Within r2SCAN+rVV10, the band of the antisymmetric C-H stretch of CH3 bonded to C (6 modes per cell) at the reacting site after the step O-H* + Hf(NEtMe)4 → O-Hf(NEtMe)3* + HNEtMe on a-SiO2 with 4.1 surface OH sites per nm² (supercell cross-section 1.5 nm²) (remark: such values missed their lab check in r2SCAN+rVV10; one small patch, and a learned potential made the glass; the product may have lower forms) is found to have a ν̃_harm of the band's lowest-wavenumber component of 3073 cm^-1 and a harmonic wavenumber of the highest mode in the band of 3117 cm^-1. Within r2SCAN+rVV10, the band of the bend of SiH bonded to Ge and two Si (2 modes per cell) at the reacting site after the step H* + H* → H2(g) (at two bonded surface atoms (Si-H and Ge-H)) on Si(110):H (supercell cross-section 1.3 nm²) (remark: the product may have lower forms) is found to have a ν̃_harm of the band's lowest-wavenumber component of 615 cm^-1 and a harmonic wavenumber of the highest mode in the band of 636 cm^-1.